DFT results

| crystal | space group | system | theory | remark | height of the highest saddle point above the substitutional configuration of the diffusing atom [eV] |
|---|---|---|---|---|---|
| cubic Ta | Im-3m | Si_i diffusion | PBEsol on r2SCAN geometries | the same calculation in r2SCAN missed its lab check | 3.49 |
| cubic Nb | Im-3m | Cu_i diffusion | PBEsol on r2SCAN geometries | the same calculation in r2SCAN missed its lab check | 2.70 |